BaFeO3 in C2/m by DFT-r2SCAN -> formation energy -2.25 eV/atom
PuPtAu in Imma by DFT-PBE -> formation energy -0.60 eV/atom
HfSeS in R3m by DFT-r2SCAN -> formation energy -1.68 eV/atom
TlMo2F7 in Fm-3m by DFT-HSE06 -> formation energy -2.08 eV/atom
Sr3VO4F in I4/mcm by DFT-PBE -> formation energy -2.77 eV/atom
ThTaON2 in Pnma by DFT-r2SCAN -> formation energy -2.14 eV/atom
CaGe3Se4 in Pm by DFT-r2SCAN -> formation energy -0.69 eV/atom
Ti6O in C2/m by DFT-PBE -> formation energy -0.76 eV/atom
Mn4Fe3S8 in I-4m2 by r²SCAN+rVV10 -> formation energy -0.81 eV/atom
Cs2KInCl6 in Fm-3m by r²SCAN+rVV10 -> formation energy -2.06 eV/atom
TlFeBr3 in Immm by DFT-r2SCAN -> formation energy -0.79 eV/atom
NiBe2Ge in I4/mmm by DFT-r2SCAN -> formation energy 0.12 eV/atom
C5H2NCl5 in P1 by r²SCAN+rVV10 -> formation energy -0.10 eV/atom
Nd4Ni4O11 in P-1 by r²SCAN+U -> formation energy -2.47 eV/atom
ordered Zr0.2Ti0.8N in C2/m by DFT-r2SCAN -> formation energy -1.91 eV/atom
Na2Pd3O4 in Immm by DFT-HSE06 -> formation energy -0.91 eV/atom